Calculated properties

mBJ gives AgLiS (space group No. 63) a calculated energy band gap of 2.13 eV.

r²SCAN predicts that an ultrathin sheet of CrGe2MoTe6 (under an in-plane biaxial strain of +2%) has a calculated energy band gap of 0.77 eV.

In the lab, BaTiO3 (tetragonal, P4mm) shows a band gap of 3.2 eV. HSEsol gives rhombohedral BaTiO3 (space group R3m) a calculated energy band gap of 3.60 eV.

HSE gives an ultrathin sheet of Ga2SeTe (under an in-plane biaxial strain of +2%) a calculated energy band gap of 2.07 eV.